Simulation summary

At the r²SCAN level, K2CaSb4O12 in No. 148 shows a net magnetic moment μ of 0.00 Bohr magnetons per atom.
According to r²SCAN, SmRh3B2 in P6/mmm (remark: 4f moments left out) has a net magnetic moment μ of 0.00 Bohr magnetons per atom.